Computed values

Calculations on thortveitite-type Zn<sub>2</sub>V<sub>2</sub>O<sub>7</sub> (-4.5% equibiaxial strain in (001)) with DFT (LDA) yield a calculated energy band gap of 2.1 eV.
With DFT-HSE06, we obtain for Sr2CaRuO6 [I4/m] (-2.4% biaxial strain in the (001) plane, other dimensions held) (remark: doubtful) a calculated energy band gap of 0.6 eV.
Calculations on Ag<sub>2</sub>BiSbS<sub>2</sub>Cl<sub>4</sub> [No. 38] with HSE06+D3 yield a calculated energy band gap of 1.9 eV.
Calculations on stibnite-type Bi<sub>2</sub>S<sub>3</sub> with B3PW91 yield a calculated energy band gap of 2.4 eV. As measured, it has a band gap of 1.3 eV (direct).
With DFT-HSE06, we obtain for Ca2V3O8 [C2/m] (-1.5% biaxial strain in the (001) plane) a calculated energy band gap of 2.4 eV.
Calculations on delta2-MoN (applied [11-20]–[1-100] shear of +5.4%) with DFT (LDA) yield a calculated energy band gap of 0.0 eV. In experiments on unstrained MoN (phase not stated), the band gap is 0 eV (a metal, no gap).
With HISS, we obtain for Hf<sub>6</sub>NiAs<sub>2</sub> [No. 189] (constrained to the Ti<sub>6</sub>NiAs<sub>2</sub> lattice) a calculated energy band gap of 0.0 eV.
Calculations on GaAl<sub>4</sub>N<sub>2</sub>As<sub>3</sub> [No. 119] (external pressure of 12 GPa) with HISS yield a calculated energy band gap of 0.4 eV.
Calculations on In<sub>4</sub>Al<sub>2</sub>P<sub>3</sub>Sb<sub>2</sub>As [No. 146] (-1.5% equibiaxial strain in (10-10)) with evGW@r2SCAN yield a calculated energy band gap of 0.5 eV.
Calculations on LaScAl<sub>2</sub>O<sub>6</sub> [No. 164] with QSGW yield a calculated energy band gap of 6.6 eV.
With DFT-PBEsol, we obtain for CsAgF<sub>4</sub> [No. 123] (constrained to the CsCuF<sub>4</sub> lattice) a calculated energy band gap of 0.0 eV.
With DFT-HSE06, we obtain for La4GePTe2 [Cmmm] a calculated energy band gap of 0.0 eV.
Calculations on Mg<sub>3</sub>RuPd<sub>2</sub>InPb<sub>2</sub> [No. 38] with HISS yield a calculated energy band gap of 0.0 eV.
With DFT-HSE06, we obtain for hexagonal BaF<sub>2</sub> (external pressure of 8 GPa) a calculated energy band gap of 7.9 eV. In the lab, BaF2 (Fm-3m) at ambient pressure shows a band gap of 10.59 eV.
Calculations on C4H4N6S2 [C2/c] with r2SCAN+D3(BJ) yield a calculated energy band gap of 3.7 eV.
Calculations on DyRu2BP [Cmcm] with DFT-HSE06 yield a calculated energy band gap of 0.0 eV.
Calculations on CsRbNa<sub>2</sub>SeS [No. 6] with DFT-r2SCAN yield a calculated energy band gap of 2.7 eV.
With r2SCANh, we obtain for Sr<sub>2</sub>CdF<sub>6</sub> [No. 64] a calculated energy band gap of 6.3 eV.
Calculations on IrSn<sub>2</sub> [No. 225] (-1.5% equibiaxial strain in (110)) with DFT-PBEsol yield a calculated energy band gap of 0.0 eV. In experiments on unstrained IrSn2 (Fm-3m), the band gap is 0 eV (a metal, no gap).
Calculations on MgTaRh2 [P4/mmm] with WC yield a calculated energy band gap of 0.0 eV.
With DD-r2SCANH, we obtain for KAgC<sub>2</sub>N<sub>2</sub> [No. 166] a calculated energy band gap of 7.2 eV.
With HISS+SOC, we obtain for PbHg<sub>4</sub>SeTe<sub>4</sub> [No. 44] (constrained to the CdHg<sub>4</sub>SeTe<sub>4</sub> lattice) a calculated energy band gap of 1.2 eV.
Calculations on ScAl<sub>6</sub>BP<sub>8</sub> [No. 156] with WC yield a calculated energy band gap of 0.8 eV.
With DFT-HSE06, we obtain for Ru<sub>2</sub>Co<sub>5</sub>Ni [No. 139] (remark: doubtful: the cell isn't fully relaxed) a calculated energy band gap of 0.0 eV.